DFT results

aqueous cleavage of the Ge-S bond of Ge(OH)3-SGeH3 (a cluster model of sulfur-passivated germanium) by OH⁻, microsolvated by 3 extra waters, 1 mol/L etchant, associative route / ωB97M-V/SMD//B3LYP-D4 (remark: this method missed its lab check) / complexation free energy at 25 °C (reactant complex minus separated reactants): -11.0 kJ mol⁻¹ / G_rel of the 1st TS (forming Ge–O bond, 25 °C, zero at separated reactants): 31.5 kJ mol⁻¹ / G(adduct intermediate) − G(separated reactants) at 25 °C: -6.9 kJ mol⁻¹ / G(TS2) − G(separated reactants) for the Ge–S bond-breaking step at 25 °C: 1.9 kJ mol⁻¹ / G_rel of the product complex (25 °C, reference: infinitely separated reactants): -22.3 kJ mol⁻¹
scission of the Si-N bond of Si(NH2)3-NHSiH3 (a Si3N4 model cluster) by H2F3⁻ in aqueous solution, microsolvated by 3 extra waters, 1 mol/L etchant, associative route / PBE0-D3(BJ)/SMD//B3LYP-D4 (remark: this method missed its lab check) / complexation free energy at 25 °C (reactant complex minus separated reactants): -6.6 kJ mol⁻¹ / G_rel of the 1st TS (forming Si–F bond, 25 °C, zero at separated reactants): 21.6 kJ mol⁻¹ / ΔG(INT1, adduct) at 25 °C relative to separated reactants: -41.2 kJ mol⁻¹ / Gibbs free energy of TS2 (2 H transfers) relative to the separated reactants at 25 °C: -5.5 kJ mol⁻¹ / Gibbs free energy change from the separated reactants to the second intermediate, an adduct, at 25 °C: -27.9 kJ mol⁻¹ / relative Gibbs energy of TS3 (Si-N scission, 25 °C, separated reactants = 0): -4.0 kJ mol⁻¹
Al–O bond cleavage in the aluminum silicate cluster model Al(OH)2(H2O)–OSi(OH)3 by HF with H3O⁺ in aqueous solution, pathway with the new ligand coordinating to the metal first, 3 additional explicit waters, preformed etchant complex at 1 mol/L / DLPNO-CCSD(T)/CBS//B3LYP-D4 plus ωB97M-V/SMD solvation (remark: this method missed its lab check; includes the metal's uptake of water; the metal may hold too few waters; forms with a further bridge, which can be much lower, were left out) / complexation free energy at 25 °C (reactant complex minus separated reactants): -41.0 kJ mol⁻¹ / activation free energy ΔG‡ from the isolated reactants to TS1 at 25 °C (H transfer with formation of the Al-F bond): -11.5 kJ mol⁻¹ / G(first intermediate) − G(separated reactants) at 25 °C (intermediate with the bond intact and a new non-water group on the metal): -104.0 kJ mol⁻¹ / Gibbs free energy of TS2 (2 H transfers) relative to the separated reactants at 25 °C: -55.4 kJ mol⁻¹ / G(INT2) − G(separated reactants) at 25 °C (bond intact, new non-aqua ligand on the metal): -68.6 kJ mol⁻¹ / relative Gibbs energy of TS3 (Al-O scission, 25 °C, separated reactants = 0): -25.7 kJ mol⁻¹
hydrolysis of the Si–N bond in the silicon nitride cluster model Si(OH)3-NH2 by water in aqueous solution, microsolvated by 4 additional waters, in pure water, associative channel / ωB97M-V/SMD//B3LYP-D4 (remark: this method missed its lab check) / complexation free energy at 25 °C (reactant complex minus separated reactants): 10.7 kJ mol⁻¹ / activation free energy ΔG‡ from the isolated reactants to TS1 at 25 °C (H transfer with formation of the Si-O bond): 55.7 kJ mol⁻¹ / ΔG(INT1, adduct) at 25 °C relative to separated reactants: 54.8 kJ mol⁻¹ / Gibbs free energy change from the separated reactants to the second intermediate, an adduct, at 25 °C: -5.9 kJ mol⁻¹ / relative Gibbs energy of TS3 (Si-N scission, 25 °C, separated reactants = 0): 4.7 kJ mol⁻¹ / G_rel of the product complex (25 °C, reference: infinitely separated reactants): -23.0 kJ mol⁻¹
Si–N bond-breaking reaction between NH3 and Si(NH2)2(OH)-NHSiH3 (silicon nitride in the cluster approximation) under aqueous conditions, microsolvated by 3 extra waters, 1 mol/L etchant, associative route / ωB97M-V/C-PCM//B3LYP-D4 (remark: this method missed its lab check) / complexation free energy at 25 °C (reactant complex minus separated reactants): 25.2 kJ mol⁻¹ / G_rel of the 1st TS (forming Si–N bond, 25 °C, zero at separated reactants): 59.5 kJ mol⁻¹ / ΔG(INT1, adduct) at 25 °C relative to separated reactants: 59.8 kJ mol⁻¹ / relative free energy of the second transition structure (H transfer) at 25 °C, with the sum of the isolated reactants set to zero: 100.4 kJ mol⁻¹ / Gibbs free energy change from the separated reactants to the second intermediate, an adduct, at 25 °C: 101.5 kJ mol⁻¹ / Int3 adduct free energy vs. free reactants (25 °C): 88.9 kJ mol⁻¹
breaking of the germanium-germanium bond in GeF3-GeH3 (a molecular model of germanium) by liquid water, microsolvated by 3 additional waters, in pure water, associative channel / ωB97M-V/C-PCM//B3LYP-D4 (remark: this method missed its lab check) / complexation free energy at 25 °C (reactant complex minus separated reactants): 37.2 kJ mol⁻¹ / ΔG(INT1, adduct) at 25 °C relative to separated reactants: 7.3 kJ mol⁻¹ / Gibbs free energy change from the separated reactants to the second intermediate, an adduct, at 25 °C: 20.1 kJ mol⁻¹ / Gibbs energy of the third transition state relative to the separated reactants (Ge-Ge breaks and 2 H transfers, 25 °C): 195.4 kJ/mol / G_rel of the product complex (25 °C, reference: infinitely separated reactants): 27.6 kJ mol⁻¹
H3PO4-aided reaction of Si(NH2)2F-N(SiH3)2 (SiN cluster model) with liquid water to break the Si-N bond, microsolvated by 3 extra waters, 1 mol/L etchant, associative route / r2SCAN-D4/SMD//B3LYP-D4 (remark: this method missed its lab check) / complexation free energy at 25 °C (reactant complex minus separated reactants): 17.0 kJ mol⁻¹ / G_rel of the 1st TS (forming Si–O bond, 25 °C, zero at separated reactants): 23.9 kJ mol⁻¹ / ΔG(INT1, adduct) at 25 °C relative to separated reactants: -2.2 kJ mol⁻¹ / Gibbs free energy change from the separated reactants to the second intermediate, an adduct, at 25 °C: -23.2 kJ mol⁻¹ / Gibbs free energy change at 25 °C from the isolated reactants to the third transition state (transfer of hydrogen): -21.4 kJ mol⁻¹ / Int3 adduct free energy vs. free reactants (25 °C): -48.6 kJ mol⁻¹
neutral Si–Sn bond hydrolysis in SiF3–SnH3 (SiGeSn cluster model) in water, microsolvated by 3 additional waters, in pure water, associative channel / PBE0-D3(BJ)/SMD//B3LYP-D4 (remark: this method missed its lab check) / complexation free energy at 25 °C (reactant complex minus separated reactants): 25.2 kJ mol⁻¹ / G_rel of the 1st TS (forming Si–O bond, 25 °C, zero at separated reactants): 29.9 kJ mol⁻¹ / ΔG(INT1, adduct) at 25 °C relative to separated reactants: 18.4 kJ mol⁻¹ / Gibbs free energy change from the separated reactants to the second intermediate, an adduct, at 25 °C: 14.1 kJ mol⁻¹ / relative Gibbs energy of TS3 (Si-Sn scission, 25 °C, separated reactants = 0): 51.1 kJ mol⁻¹ / G_rel of intermediate 3 (bond cleaved, new substituent on the central atom, 25 °C, zero at isolated reactants): 26.0 kJ mol⁻¹
the aqueous cleavage of the Si-O bond of SiF-O at a corner of the cage Si4O6, whose other corners bear H (a cluster model of SiO2) by water, 3 further explicit waters, in pure water, associative path / r2SCAN-D4/SMD//B3LYP-D4 (remark: this method missed its lab check) / complexation free energy at 25 °C (reactant complex minus separated reactants): 20.6 kJ mol⁻¹ / G_rel of the 1st TS (forming Si–O bond, 25 °C, zero at separated reactants): 28.6 kJ mol⁻¹ / ΔG(INT1, adduct) at 25 °C relative to separated reactants: 8.6 kJ mol⁻¹ / relative free energy of the second transition structure (H transfer) at 25 °C, with the sum of the isolated reactants set to zero: 14.0 kJ mol⁻¹ / Gibbs free energy change from the separated reactants to the second intermediate, an adduct, at 25 °C: 11.4 kJ mol⁻¹ / G_rel of the product complex (25 °C, reference: infinitely separated reactants): -76.4 kJ mol⁻¹
H3PO4-aided reaction of Si(NH2)2(OH)-NH2 (SiN cluster model) with liquid water to break the Si-N bond, microsolvated by 3 extra waters, 1 mol/L etchant, associative route / ωB97M-V/SMD//B3LYP-D4 (remark: this method missed its lab check) / complexation free energy at 25 °C (reactant complex minus separated reactants): -11.6 kJ mol⁻¹ / G_rel of the 1st TS (forming Si–O bond, 25 °C, zero at separated reactants): 6.4 kJ mol⁻¹ / ΔG(INT1, adduct) at 25 °C relative to separated reactants: -11.6 kJ mol⁻¹ / Gibbs free energy change from the separated reactants to the second intermediate, an adduct, at 25 °C: -70.1 kJ mol⁻¹ / relative Gibbs energy of TS3 (Si-N scission, 25 °C, separated reactants = 0): -37.2 kJ mol⁻¹ / G_rel of the product complex (25 °C, reference: infinitely separated reactants): -114.3 kJ mol⁻¹
the aqueous cleavage of the Si-O bond of Si(OH)3-OAl(OH)3⁻ (a cluster model of a silicate of Al) by HF with H3O⁺, 3 further explicit waters, etchant at 1 mol/L, its parts already together, associative path / ωB97M-V/C-PCM//B3LYP-D4 (remark: this method missed its lab check; includes the metal's uptake of water; the metal may hold too few waters; forms with a further bridge, which can be much lower, were left out) / complexation free energy at 25 °C (reactant complex minus separated reactants): -57.6 kJ mol⁻¹ / G_rel of the 1st TS (forming Si–F bond, 25 °C, zero at separated reactants): 3.9 kJ mol⁻¹ / ΔG(INT1, adduct) at 25 °C relative to separated reactants: -13.4 kJ mol⁻¹ / Gibbs free energy change from the separated reactants to the second intermediate, an adduct, at 25 °C: -41.9 kJ mol⁻¹ / Gibbs free energy change at 25 °C from the isolated reactants to the third transition state (transfer of hydrogen): -14.8 kJ mol⁻¹ / Int3 adduct free energy vs. free reactants (25 °C): -26.7 kJ mol⁻¹
aqueous-phase silicon–oxygen bond cleavage by HF2⁻ in hydrogen silsesquioxane modeled as the SiH(OH)2–OSiH3 cluster, microsolvated by 3 extra waters, 1 mol/L etchant, associative route / ωB97M-V/C-PCM//B3LYP-D4 (remark: this method missed its lab check) / complexation free energy at 25 °C (reactant complex minus separated reactants): 11.4 kJ mol⁻¹ / G_rel of the 1st TS (forming Si–F bond, 25 °C, zero at separated reactants): 40.4 kJ mol⁻¹ / G(adduct intermediate) − G(separated reactants) at 25 °C: 27.8 kJ mol⁻¹ / ΔG‡ of the second TS (Si–O scission with H transfer, 25 °C) measured from the separated reactants: 32.9 kJ mol⁻¹ / G_rel of the product complex (25 °C, reference: infinitely separated reactants): 8.2 kJ mol⁻¹
aqueous cleavage of the Si-O bond of Si(OH)2F-OSiH3 (a cluster model of SiO2) by water (helped by acetic acid), microsolvated by 3 extra waters, 1 mol/L etchant, associative route / LC-ωPBE-D3(BJ)/SMD//B3LYP-D4 (remark: this method missed its lab check) / complexation free energy at 25 °C (reactant complex minus separated reactants): 9.5 kJ mol⁻¹ / G_rel of the 1st TS (forming Si–O bond, 25 °C, zero at separated reactants): 40.8 kJ mol⁻¹ / ΔG(INT1, adduct) at 25 °C relative to separated reactants: 33.5 kJ mol⁻¹ / Gibbs free energy of TS2 (2 H transfers) relative to the separated reactants at 25 °C: 47.5 kJ mol⁻¹ / Gibbs free energy change from the separated reactants to the second intermediate, an adduct, at 25 °C: 47.2 kJ mol⁻¹ / Int3 adduct free energy vs. free reactants (25 °C): 51.7 kJ mol⁻¹
breaking of the Si-Si bond by HF in aqueous solution (SiGe modeled as the cluster SiH2(OH)-Si(SiH3)(GeH3)2), microsolvated by 3 extra waters, 1 mol/L etchant, associative route / ωB97M-V/C-PCM//B3LYP-D4 (remark: this method missed its lab check) / complexation free energy at 25 °C (reactant complex minus separated reactants): 28.8 kJ mol⁻¹ / ΔG‡(TS1) relative to separated reactants (Si–F formation + 2 H transfers, 25 °C): 67.9 kJ mol⁻¹ / ΔG(INT1, adduct) at 25 °C relative to separated reactants: 59.3 kJ mol⁻¹ / free energy of the Si–Si cleavage transition state TS2 at 25 °C relative to the reactants at infinite separation: 67.5 kJ mol⁻¹ / second-intermediate free energy referenced to the free reactants (bond broken, entering group bonded to the centre, 25 °C): 57.4 kJ mol⁻¹ / G_rel of the product complex (25 °C, reference: infinitely separated reactants): -78.1 kJ mol⁻¹
cleavage of the In–O bond by aqueous Cl⁻ in the In(OH)2(H2O)-OIn(OH)2(H2O) cluster model of In2O3, 3 additional explicit H₂O, etchant at 1 mol L⁻¹, path starting with binding of the new group at the metal center / PBE0-D3(BJ)/SMD//B3LYP-D4 (remark: this method missed its lab check; includes the metal's uptake of water; the metal may hold too few waters; forms with a further bridge, which can be much lower, were left out) / complexation free energy at 25 °C (reactant complex minus separated reactants): -26.5 kJ mol⁻¹ / G_rel of the 1st TS (forming In–Cl bond, 25 °C, zero at separated reactants): -13.1 kJ mol⁻¹ / free energy at 25 °C of the intermediate with the bond unbroken and a new non-aqua ligand on the metal centre, relative to the isolated reactants: -45.0 kJ mol⁻¹ / G(TS2) − G(separated reactants) for the In–O bond-breaking step at 25 °C: -10.3 kJ mol⁻¹ / G_rel of the product complex (25 °C, reference: infinitely separated reactants): -21.9 kJ mol⁻¹
aqueous cleavage of the Si-N bond of SiCl(OH)2-NHSiH3 (a cluster model of nitride with leftover Cl) by acid hydrolysis with H3O⁺, microsolvated by 3 extra waters, 1 mol/L etchant, associative route / ωB97M-V/SMD//B3LYP-D4 (remark: this method missed its lab check) / complexation free energy at 25 °C (reactant complex minus separated reactants): 36.5 kJ mol⁻¹ / G_rel of the 1st TS (forming Si–O bond, 25 °C, zero at separated reactants): 54.2 kJ mol⁻¹ / ΔG(INT1, adduct) at 25 °C relative to separated reactants: 31.4 kJ mol⁻¹ / relative free energy of the second transition structure (H transfer) at 25 °C, with the sum of the isolated reactants set to zero: 38.1 kJ mol⁻¹ / Gibbs free energy change from the separated reactants to the second intermediate, an adduct, at 25 °C: 13.1 kJ mol⁻¹ / relative Gibbs energy of TS3 (Si-N scission, 25 °C, separated reactants = 0): 39.3 kJ mol⁻¹